La2Ga3Ge (#25) | DFT (r2SCAN) | width of hyperbolic range 0.00 eV | mean interband ε2 from 800 to 2500 nm 18
ScCuAu4Zn2 (R-3m) | DFT (r2SCAN) | absorption of a small sphere in water (400 to 700 nm) 18 μm²/μm³ | absorption of a small sphere in water (700 to 1350 nm) 3.3 μm²/μm³
NiFeS4 (#14) | DFT (r2SCAN) | mean spins with what they induce (Ni) 1.79 μB
CuSbS2 (copper antimony disulfide) (#15) | r2SCAN+rVV10 | band centre from the valence band top (filled shells, S 3p) -3.17 eV
LaMnAgSi2 (#119) | DFT (r2SCAN) | reflectance (450 nm) 49 % | reflectance (550 nm) 47 % | reflectance (633 nm) 48 % | reflectance (650 nm) 48 %
La3Ni8Cu (#160) | DFT (r2SCAN) | electrons per atom (filled shells, La 5d) 2.7 | band centre from the Fermi level (filled shells, La 5d) -2.82 eV | electrons per atom (filled shells, La 4f) 0.3 | band centre from the Fermi level (filled shells, La 4f) -1.86 eV | electrons per atom (filled shells, Ni 3d) 8.9 | band centre from the Fermi level (filled shells, Ni 3d) -1.77 eV
BaScPuO6 (P-31c) | r2SCAN+U | electrons per atom (filled shells, Pu 5f) 4.7 | band centre from the valence band top (filled shells, Pu 5f) -1.84 eV | electrons per atom (filled shells, O 2p) 4.7 | band centre from the valence band top (filled shells, O 2p) -2.00 eV
VIr5Ga4 (#123) | DFT (r2SCAN) | sizes of spin moments (with spin-orbit coupling, V) 0.90 μB